Relaxed structures from a DFT study of an O vacancy near the interface of orthorhombic Hf0.5Zr0.5O2(100) on amorphous Al2O3

They can include metastable forms and reference structures, such as a clean host or a free molecule. Learned potentials proposed many of the starting structures, and made any amorphous part.

A periodic cell (Al108Hf50O361Zr50), relaxed in HSE06:
569
Lattice="11.3553 11.343 0 -11.2586 11.343 0 0 0 24.4208" pbc="T T T"
O 7.16 15.306 0.046
O -7.69 8.177 0.117
O 3.615 8.173 0.118
O -3.773 8.676 0.102
O 7.543 8.665 0.102
O -6.825 10.78 0.091
O 4.481 10.778 0.096
O -5.055 12.941 0.099
O 6.251 12.943 0.092
O -4.146 15.307 0.056
O 1.376 3.393 0.164
O -2.679 6.104 0.168
O 1.438 14.736 0.176
O -6.557 15.836 0.233
O 4.751 15.839 0.232
O -2.625 17.442 0.181
O -1.235 10.07 0.391
O 10.075 10.072 0.392
O -0.172 6.458 0.515
O -9.498 10.992 0.519
O 1.806 10.988 0.518
O -2.287 13.524 0.489
O 9.037 13.53 0.501
O -0.12 17.805 0.52
Zr -4.898 11.113 0.946
Zr 6.41 11.115 0.944
Zr -2.439 4.246 1.146
Zr 4.145 6.383 1.055
Zr -9.349 12.985 1.13
Zr 1.961 12.979 1.137
Zr 4.194 17.729 1.056
Zr -0.205 8.311 1.229
Zr -2.391 15.587 1.157
Zr -0.156 19.661 1.235
Hf 1.075 5.065 1.417
Hf 1.127 16.408 1.421
Hf -3.751 7.213 1.502
Hf -8.061 9.735 1.46
Hf 3.246 9.732 1.462
Hf -5.722 14.386 1.467
Hf 5.588 14.389 1.464
Hf -3.702 18.553 1.507
Hf -1.391 11.959 1.553
Hf 9.918 11.96 1.551
O -7.483 13.173 1.802
O 3.827 13.174 1.806
O -3.155 10.962 1.961
O 8.154 10.961 1.959
O -0.66 4.056 2.08
O 1.536 8.613 2.074
O -0.61 15.398 2.083
O 1.586 19.957 2.076
O -5.378 6.189 2.235
O 5.926 6.188 2.238
O -1.858 7.927 2.417
O -1.809 19.267 2.421
O 0.416 1.146 2.488
O 2.795 5.649 2.521
O -6.222 10.222 2.461
O 5.086 10.221 2.464
O 0.463 12.49 2.49
O 2.846 16.992 2.522
O -3.955 14.759 2.564
O 7.355 14.761 2.559
O -7.451 8.008 2.735
O 3.854 8.008 2.736
O -5.208 12.567 2.71
O 6.102 12.568 2.705
O 1.624 3.407 2.787
O -2.941 5.673 2.795
O 1.673 14.751 2.793
O -2.894 17.014 2.802
O -0.756 10.298 2.875
O -0.703 21.635 2.874
O 0.381 6.422 3.093
O -4.207 8.553 3.097
O 7.101 8.553 3.098
O -8.657 10.953 3.117
O 2.648 10.958 3.112
O 0.431 17.764 3.097
O -1.863 13.126 3.207
O 9.447 13.121 3.211
O -6.378 15.301 3.215
O 4.931 15.302 3.213
Zr -2.514 9.657 3.707
Zr 8.795 9.657 3.707
Zr -6.913 11.98 3.726
Zr 4.397 11.982 3.724
Zr -0.159 2.894 3.778
Zr 2.112 7.433 3.787
Zr -0.11 14.237 3.781
Zr 2.162 18.776 3.789
Zr -4.714 5.133 3.861
Zr -4.669 16.475 3.865
Hf 3.074 4.089 4.115
Hf -1.42 6.37 4.074
Hf -5.976 8.652 4.086
Hf 5.331 8.653 4.087
Hf -10.502 10.899 4.102
Hf 0.804 10.899 4.101
Hf -3.698 13.189 4.079
Hf 7.611 13.19 4.076
Hf 3.124 15.432 4.116
Hf -1.371 17.714 4.078
O -3.568 11.123 4.632
O 7.739 11.123 4.63
O -8.063 13.372 4.631
O 3.246 13.372 4.631
O -1.284 4.345 4.669
O -5.847 6.622 4.706
O 5.461 6.622 4.709
O 0.962 8.868 4.654
O -1.235 15.688 4.672
O 1.011 20.21 4.656
O 0.159 1.287 5.124
O 2.421 5.832 5.123
O -2.081 8.105 5.085
O -6.607 10.394 5.114
O 4.7 10.395 5.114
O 0.206 12.63 5.124
O 2.47 17.175 5.123
O -2.033 19.449 5.087
O -4.314 14.882 5.184
O 6.994 14.882 5.18
O 1.325 3.551 5.412
O -3.201 5.833 5.38
O -7.739 8.127 5.385
O 3.567 8.126 5.384
O -0.916 10.372 5.448
O -5.441 12.643 5.38
O 5.867 12.643 5.375
O 1.374 14.893 5.414
O -3.152 17.175 5.384
O -0.867 21.716 5.446
O -0.167 6.581 5.807
O -4.667 8.867 5.796
O 6.64 8.867 5.796
O -9.201 11.099 5.83
O 2.105 11.099 5.827
O -2.404 13.381 5.824
O 8.903 13.381 5.823
O -6.901 15.65 5.84
O 4.407 15.651 5.838
O -0.118 17.924 5.809
Zr -2.553 4.087 6.412
Zr 4.234 6.368 6.409
Zr -0.291 8.633 6.405
Zr -4.791 10.903 6.391
Zr 6.517 10.903 6.389
Zr -9.301 13.133 6.407
Zr 2.008 13.131 6.406
Zr -2.505 15.43 6.415
Zr 4.283 17.711 6.408
Zr -0.243 19.977 6.406
Hf 0.968 5.149 6.726
Hf -3.538 7.425 6.712
Hf -8.043 9.701 6.744
Hf 3.264 9.701 6.742
Hf -1.274 11.962 6.726
Hf 10.033 11.963 6.725
Hf -5.76 14.222 6.748
Hf 5.548 14.221 6.744
Hf 1.017 16.491 6.726
Hf -3.489 18.769 6.714
O -0.722 3.998 7.308
O -5.223 6.275 7.258
O 6.083 6.275 7.261
O 1.538 8.603 7.306
O -2.989 10.837 7.318
O 8.319 10.837 7.315
O -7.473 13.074 7.309
O 3.835 13.074 7.306
O -0.674 15.342 7.31
O 1.587 19.945 7.306
O 0.462 1.12 7.73
O 2.737 5.675 7.707
O 0.509 12.462 7.729
O 2.785 17.018 7.706
O -1.777 7.959 7.76
O -6.252 10.212 7.793
O 5.055 10.212 7.79
O -3.991 14.762 7.758
O 7.316 14.763 7.754
O -1.727 19.302 7.761
O -2.852 5.679 7.988
O -7.405 7.963 8.006
O 3.903 7.963 8.006
O -0.659 10.209 8.039
O -5.113 12.503 8.044
O 6.196 12.503 8.04
O -2.805 17.022 7.993
O -0.609 21.553 8.039
O 1.616 3.398 8.06
O 1.664 14.74 8.059
O 0.391 6.306 8.449
O -4.13 8.528 8.45
O 7.178 8.529 8.448
O -8.608 10.822 8.498
O 2.699 10.823 8.494
O -1.845 13.123 8.482
O 9.464 13.123 8.48
O -6.348 15.335 8.491
O 4.959 15.335 8.487
O 0.439 17.648 8.451
Zr -4.671 5.162 9.011
Zr 2.132 7.385 9.011
Zr 4.447 11.926 9.048
Zr -4.622 16.506 9.015
Zr 2.179 18.729 9.011
Zr -0.19 2.868 9.051
Zr -2.454 9.714 9.083
Zr 8.854 9.716 9.083
Zr -6.863 11.927 9.05
Zr -0.141 14.21 9.05
Hf -10.472 10.817 9.3
Hf 0.836 10.815 9.297
Hf 3.11 4.005 9.372
Hf -1.413 6.393 9.353
Hf -5.912 8.577 9.406
Hf 5.397 8.577 9.406
Hf -3.641 13.196 9.421
Hf 7.666 13.195 9.418
Hf 3.16 15.347 9.369
Hf -1.364 17.737 9.356
O -5.916 6.54 9.831
O 5.394 6.54 9.835
O 0.954 8.813 9.927
O 3.265 13.314 9.947
O 1.002 20.158 9.927
O -1.218 4.372 10
O -3.576 11.176 9.982
O 7.73 11.175 9.976
O -8.044 13.315 9.952
O -1.169 15.715 10.003
O 2.467 5.736 10.242
O 2.514 17.078 10.239
O 0.215 1.198 10.298
O 0.262 12.537 10.295
O -4.212 14.939 10.342
O 7.096 14.938 10.336
O -1.994 8.119 10.414
O -1.945 19.465 10.416
O -3.227 5.888 10.545
O -6.551 10.337 10.509
O 4.757 10.335 10.501
O -0.985 10.434 10.634
O 10.325 10.438 10.633
O -3.177 17.232 10.552
O 1.323 3.484 10.726
O -7.767 8.063 10.667
O 3.542 8.062 10.667
O -5.506 12.696 10.723
O 5.802 12.694 10.72
O 1.37 14.824 10.722
O -4.512 8.903 11.005
O 6.796 8.899 11.003
O -0.17 6.618 11.176
O -9.183 10.93 11.197
O 2.126 10.928 11.19
O -2.353 13.372 11.164
O 8.955 13.372 11.16
O -6.881 15.584 11.235
O 4.423 15.581 11.232
O -0.124 17.96 11.178
Zr -9.378 12.905 11.536
Zr 1.931 12.902 11.527
Zr 4.112 6.282 11.643
Zr 4.157 17.622 11.639
Zr -2.676 4.162 11.653
Zr -0.236 8.757 11.651
Zr -4.785 10.863 11.701
Zr 6.523 10.861 11.703
Zr -2.624 15.507 11.655
Zr -0.19 20.103 11.65
Hf 0.806 5.059 11.892
Hf 0.853 16.398 11.89
Hf -3.426 7.419 11.961
Hf -3.373 18.767 11.967
Hf -7.915 9.54 12.12
Hf 3.396 9.54 12.116
Hf -1.245 11.954 12.175
Hf 10.061 11.961 12.176
Hf -5.931 14.075 12.231
Hf 5.373 14.069 12.231
O -5.401 6.849 12.339
O 5.914 6.845 12.347
O -0.849 4.134 12.657
O 2.36 5.932 12.735
O -2.863 10.684 12.711
O 8.448 10.685 12.695
O -0.801 15.467 12.658
O 2.404 17.278 12.729
O 1.512 8.539 12.792
O -7.844 13.333 12.774
O 3.461 13.318 12.771
O 1.556 19.882 12.791
O 0.388 1.651 12.93
O 0.441 12.983 12.923
O -4.155 14.732 12.966
O 7.149 14.727 12.957
O -2.991 5.711 13.096
O -1.627 8.087 13.124
O -0.182 10.355 13.111
O -2.926 17.059 13.107
O -1.573 19.433 13.127
O -0.139 21.7 13.115
O -6.102 9.795 13.185
O 5.206 9.793 13.166
O -5.154 12.254 13.214
O 6.152 12.253 13.214
O -7.489 7.708 13.434
O 3.824 7.702 13.434
O -3.915 8.255 13.832
O 7.398 8.272 13.832
O -1.881 1.986 13.902
Al -0.341 2.991 13.948
O 1.367 3.881 13.92
Al -5.678 7.808 13.891
Al 5.637 7.815 13.891
O -8.44 10.44 13.906
O 2.874 10.443 13.902
O -1.824 13.314 13.902
Al -0.281 14.319 13.94
O 1.419 15.222 13.899
Al 2.161 18.506 14.049
Al 2.115 7.167 14.052
Al -2.631 9.508 14.08
Al 8.681 9.528 14.082
O 4.455 15.14 14.145
Al 2.888 2.91 14.204
Al 1.204 9.917 14.199
Al 2.932 14.243 14.196
O -6.849 15.153 14.156
Al 1.245 21.255 14.203
Al -3.332 14.069 14.356
Al 7.965 14.081 14.362
O 0.316 6.381 14.471
O 0.357 17.711 14.474
Al -3.626 5.754 14.743
Al -1.127 7.36 14.736
Al -1.074 18.707 14.736
O -5.38 6.085 14.79
O 5.951 6.086 14.801
Al -4.861 11.67 14.842
Al 6.456 11.685 14.848
Al -3.561 17.081 14.751
Al -7.096 9.946 15.012
Al 4.213 9.955 15.014
Al 4.484 5.196 15.205
O 7.809 10.594 15.25
Al 4.523 16.517 15.203
O 1.59 8.431 15.293
O -3.53 10.547 15.264
O 1.633 19.764 15.288
O -3.214 4.154 15.408
Al 0.964 4.973 15.409
O 2.761 5.822 15.365
O -1.27 9.055 15.394
O -3.126 15.48 15.412
Al 1.022 16.303 15.402
O 2.805 17.158 15.356
O -1.229 20.392 15.402
O -6.034 8.528 15.493
O 5.274 8.54 15.484
O -4.254 13.153 15.487
O 7.026 13.181 15.492
O -0.504 3.883 15.588
O -10.544 10.964 15.646
O 0.771 10.974 15.641
O -8.926 13.435 15.555
O 2.359 13.452 15.556
O -0.429 15.187 15.589
O -2.385 6.608 15.732
O -6.246 11.321 15.808
O 5.068 11.324 15.808
O -2.333 17.962 15.754
O -8.072 9.933 16.531
O 3.237 9.944 16.532
Al -9.61 12.233 16.511
Al 1.687 12.248 16.52
Al -0.294 9.958 16.589
Al -0.275 21.315 16.6
Al -1.943 3.998 16.652
Al -1.858 15.266 16.657
O 4.481 4.965 16.964
Al -5.191 8.15 17.002
Al 6.238 8.273 16.958
Al 2.21 8.648 16.956
Al 8.131 10.216 16.981
Al -3.102 10.3 16.959
O 4.493 16.242 16.956
Al 2.246 19.985 16.95
O 1.169 5.234 17.228
Al -3.931 13.333 17.184
Al 7.373 13.336 17.188
O 1.215 16.569 17.227
O -2.231 2.336 17.257
O -3.457 8.628 17.33
O -2.175 13.626 17.285
O -4.663 6.464 17.429
O -1.5 10.879 17.449
O -4.515 17.895 17.431
Al 2.924 5.677 17.481
O 9.769 10.884 17.453
Al -6.973 11 17.495
Al 4.336 11.011 17.497
Al 2.969 17.008 17.481
Al -2.755 6.881 17.674
O -3.97 11.638 17.747
Al -2.639 18.093 17.67
O 0.453 1.359 17.752
O 3.061 7.39 17.796
O 0.711 9.165 17.815
O 7.351 11.658 17.761
O 0.498 12.707 17.772
O -4.779 14.618 17.842
O 3.128 18.729 17.774
O 0.747 20.507 17.809
O -5.965 9.424 17.933
O 5.328 9.419 17.934
O -8.481 11.971 17.858
O 2.829 11.988 17.855
O 6.498 14.575 17.903
Al 5.988 16.207 17.912
Al -5.279 16.253 17.9
O -2.332 5.081 17.988
O -2.225 16.356 17.992
Al 10.133 12.533 18.175
O -0.982 7.145 18.264
Al -1.165 12.502 18.253
O -0.93 18.477 18.259
Al 0.211 5.846 18.603
Al 0.273 17.183 18.607
O -6.207 11.656 19.001
O 5.099 11.654 19.002
Al -9.635 12.412 19.175
Al 1.685 12.425 19.18
O 3.096 5.339 19.302
Al 0.035 8.331 19.309
O 3.145 16.69 19.304
Al 0.092 19.682 19.313
O 1.197 6.99 19.512
Al 6.925 11.447 19.466
Al -4.381 11.458 19.458
O 1.258 18.344 19.489
Al -6.313 9.222 19.618
Al 4.984 9.203 19.615
O 1.652 2.827 19.747
O -3.332 6.807 19.725
O -5.381 16.294 19.663
O 5.898 16.289 19.678
O -3.249 18.124 19.731
O -1.147 2.077 19.758
O -0.472 4.711 19.765
Al 3.042 7.238 19.769
O -8.09 9.202 19.846
O -1.076 13.468 19.785
O 1.715 14.183 19.753
O -0.399 16.083 19.807
Al 3.1 18.589 19.764
O -6.32 7.483 19.871
O 4.987 7.469 19.883
O 3.211 9.19 19.855
Al -2.278 5.13 19.955
O -10.789 11.171 19.993
O 0.518 11.189 19.993
O -2.479 11.525 19.997
Al -2.204 16.469 20.007
O -1.484 8.9 20.141
O 8.774 11.49 20.08
O -1.426 20.232 20.147
Al 3.026 3.874 20.244
Al 3.089 15.225 20.25
O -3.196 3.69 20.319
Al -5.005 6.463 20.348
O -4.455 12.985 20.348
O -6.821 14.185 20.331
O 4.483 14.179 20.334
O -3.148 15.047 20.334
Al 0.049 3.171 20.398
Al 6.316 6.465 20.354
O -4.903 10.032 20.361
O 6.385 10.016 20.361
Al -6.835 12.427 20.444
Al 4.485 12.423 20.448
O 6.828 12.973 20.372
Al 0.129 14.537 20.425
O -8.51 11.883 20.51
O 2.804 11.881 20.512
Al -4.995 14.733 20.485
Al 6.31 14.723 20.466
Al -2.67 13.322 20.641
Al 8.619 13.297 20.645
Al -1.065 10.584 20.669
Al 10.226 10.589 20.669
Al -9.26 10.235 20.755
Al 2.05 10.237 20.755
O 0.811 8.945 20.98
O 0.875 20.272 20.982
Al -2.406 7.694 21.148
Al -2.342 19.033 21.167
O -1.989 5.988 21.564
O -1.939 17.328 21.6
O 3.028 7.167 21.815
O 3.084 18.514 21.812
O 2.486 4.287 21.936
O 2.546 15.637 21.942
O -3.569 8.715 22.036
O 7.739 8.706 22.034
O -6.271 11.649 21.965
O 5.037 11.642 21.974
O 0.184 2.745 22.114
O -4.891 6.265 22.085
Al -5 10.305 22.114
Al 6.307 10.297 22.111
O 0.254 14.096 22.133
O -4.835 17.598 22.088
O -5.037 14.868 22.294
O 6.259 14.88 22.282
Al 0.265 8.109 22.414
O -8.528 10.094 22.423
O 2.779 10.09 22.425
O -1.034 10.564 22.421
O 10.285 10.556 22.422
O -2.533 13.405 22.41
O 8.761 13.407 22.415
Al 0.318 19.456 22.421
O 0.461 6.352 22.452
O 0.515 17.699 22.456
O -6.015 8.896 22.559
O 5.294 8.889 22.569
Al 2.119 5.896 22.651
Al 2.174 17.246 22.653
Al 3.59 8.547 22.809
Al -7.717 8.552 22.808
Al 1.759 2.972 22.912
O -1.448 7.982 22.897
Al 1.829 14.322 22.926
O -1.395 19.328 22.906
Al -4.717 7.787 23.115
Al 6.594 7.781 23.119
Al -7.63 11.484 23.109
Al 3.678 11.479 23.112
Al -1.253 5.996 23.293
Al -1.193 17.34 23.318
Al -1.142 2.465 23.427
Al -2.47 9.578 23.41
Al 8.839 9.577 23.413
O -3.895 10.866 23.399
O 7.411 10.856 23.403
O -8.547 12.943 23.388
O 2.769 12.941 23.397
Al -3.972 13.844 23.403
Al -1.083 13.809 23.43
Al 7.309 13.852 23.378
Al -5.204 16.328 23.418
Al 6.1 16.335 23.411
O -1.274 4.222 23.781
O 0.801 8.937 23.837
Al 0.231 10.674 23.828
O -1.218 15.562 23.794
O 0.856 20.281 23.844
Al 0.283 22.018 23.826
O -0.176 1.09 24.232
O -0.13 12.433 24.239
O -5.386 6.69 24.339
O 5.923 6.684 24.341
O 2.424 5.824 24.377
O 2.474 17.171 24.38
